First-principles data

| Formula | Space group | System | Theory | Remark | Result |
|---|---|---|---|---|---|
| VTaAl6 | P4/mmm | - | DFT (PBEsol) | doubtful | phonon resistivity ρ_ph perpendicular to c at T = 300 K 33.66 μΩ·cm; phonon-limited electrical resistivity ρ_c at 300 K 25.46 μΩ·cm; λ_e-ph 0.108; conduction-electron mean free path at 300 K 29.43 nm |
| Hf2AlC MAX phase | P63/mmc | - | DFT-LDA | - | density of electronic states g(E) within roughly 0.2 eV on either side of the Fermi level 0.303 states/eV per atom |
| tetragonal Ti₅MoCo₄ | P4/mmm | +0.75% (110) biaxial strain | vdW-DF-cx | - | density of electronic states g(E) within roughly 0.2 eV on either side of the Fermi level 1.062 states/eV per atom |
| V3Si2Ge4 | C2 | - | MACE-MPA-0 (machine-learned potential) | - | E_f -0.25 eV per atom |
| tetragonal FeGa₂Se₄ | P4̄2m | - | DFT (PBEsol) | not the ground state | atomic volume 23.3 Å^3/atom |
| Hf2ZrGeO8 | C222 | - | DFT-LDA | - | atomic volume 12.8 Å^3/atom |
| monoclinic CdZn₃S₂Te₂ | Pm | - | DFT-LDA | - | E_f -0.53 eV per atom |
| monoclinic InGaAl₂Sb₂As₂ | Cm | - | PET-OMat-S (machine-learned potential) | - | B_0 51 GPa |
| orthorhombic Fe₅Ir | Cmmm | - | HSE06 hybrid DFT | - | net magnetic moment μ 2.62 μB/atom |
| Nb2MoZn | P4/mmm | -2.25% uniaxial strain along [110], other dimensions held | rSCAN | - | computed band gap E_g 0.00 eV |
| monoclinic Sc₄Se₃STe₂ | C2 | +1% (010) biaxial strain | HSE06 hybrid DFT | - | computed band gap E_g 1.55 eV |
| orthorhombic HfTiNiSi₃ | Amm2 | - | HSE06 hybrid DFT | - | atomic volume 14.9 Å^3/atom |